SrAuAs in P-6m2, (11-20) surface, 4.4 Å film
functional: optPBE-vdW
conduction band minimum below the vacuum level: 3.32 eV

Ti3N in R-3c, #167
functional: DFT (r2SCAN)
cell length a: 5.132 Å
unit cell dimension c: 14.48 Å
D_calc: 4.754 g/cm3
mean NN distance: 2.067 Å
minimum interatomic distance: 2.067 Å